1. surface reaction (CH3)3CNH2* + O* ⟶ CH3C(CH2)(CH3)NH2* + OH* on the Mo(110) slab: RPBE//rev-vdW-DF2 (remark: not checked against measurements) reaction energy (each species adsorbed separately) 0.86 eV
2. decomposition of CO* into C* and O* over Ru(0001) with a pre-existing adlayer of 9.8 CO/nm², slab area 1.02 × 10⁻¹⁴ cm² per cell: r2SCAN+rVV10//rev-vdW-DF2 (remark: not checked against measurements) reaction energy (each species adsorbed separately) 0.37 eV